Q: What does HSE06 (relaxed in HSE06) give for an interstitially incorporated N2 molecule in amorphous indium-zinc oxide (In:Zn molar ratio of 1:1) (Fermi level at the conduction band minimum, against N2 gas) (remark: a learned potential made the glass; not checked against measurements; without dispersion)?
A: The standard deviation of the formation energy across sites adjacent to voids in charge state 0 is 0.55 eV.

Q: What does HSE06 (relaxed in HSE06) give for interstitial molecular N2 in amorphous InGaZnO4 (Fermi level at the conduction band minimum, against N2 gas) (remark: a learned potential made the glass; not checked against measurements; without dispersion)?
A: The standard deviation of the formation energy across sites adjacent to voids in charge state 0 is 0.53 eV.